Computed values

V_O defect in the vicinity of the polar-face 4H-SiC/nitrided SiO2 interface, defect 5.5 Å deep in amorphous SiO2 from interface no. 1, nitridated SiO2 on the Si face of (0001) 4H-SiC, at a site bound to 2 Si
functional: r2SCAN
remark: one site in one model; not converged with the cell's size; the same calculation in HSE06 missed its lab check
effective correlation energy U (charge +1): -1.45 eV

interstitial O in a-InGaZnO4 cooled at a rate of 270 K ps⁻¹, site forming a peroxide in charge state 0, one O bonded to Ga (1.95 Å) and Zn (2.02 Å), the other to Zn (1.95 Å) and In (2.15 Å)
functional: r2SCAN
remark: a learned potential made the glass; not checked against measurements, and a related check on crystals missed; a single hole may be bound too weakly; one site in one model
effective correlation energy U: -0.34 eV